First-principles data

amorphous InGaZnO₄ cooled from the melt at 3 K/ps, In atom (neighbours O at 2.08, 2.12, 2.22 and 2.55 Å; H at 1.73 Å; nearest metal Zn at 3.09 Å; 1.73 Å from the defect) at an O vacancy holding two H (charge 0; as two H on metals; the missing O was bonded to 1 In, 1 Ga and 1 Zn; nearest metals Zn at 2.1 Å, In at 2.1 Å, Zn at 2.7 Å, Ga at 3.0 Å and Ga at 3.1 Å)
functional: HSE06 on r²SCAN geometries
remark: such values missed their lab check, which had only other elements; a learned potential made the glass
¹¹⁵In quadrupole coupling C_Q (eQV_zz/h): 337 MHz
EFG asymmetry parameter η: 0.60